| Crystal | Case | Theory | Remark | log10[uptake rate on W(110) / uptake rate on Si₃N₄] at 150 °C | log10[uptake rate on W(110) / uptake rate on Si₃N₄] at 250 °C | log10[uptake rate on W(110) / uptake rate on Si₃N₄] at 350 °C |
|---|---|---|---|---|---|---|
| bare W(110) versus amorphous Si3N4 with 4.3 NH2 and 4.3 NH per nm² | initial uptake of HfCl4 after the inhibitor 2,2,6,6-tetramethyl-3,5-heptanedione (enol) (100 Pa; a layer with a one-molecule gap in each cell wherever it stays), precursor at 10 Pa | transition-state theory on optB88-vdW//r2SCAN+rVV10 (no better than guessing on published processes) | r2SCAN+rVV10 missed its lab check on sticking probabilities; first steps on ideal surfaces, not a film's selectivity; one patch of a glass that a learned potential made; the slab has a lower form; this approach missed its lab check on selectivity; uptake on Si3N4 may be too high; uptake on W(110) may be too high | 0.0 | 0.0 | 0.0 |